DFT results

SnPrKSe₃ (No. 156) by r2SCAN+rVV10 (remark: 4f moments left out) → magnetic moment 0.00 Bohr magnetons per atom
pyrite-type platinum diarsenide by HSE06 → magnetic moment 0.00 Bohr magnetons per atom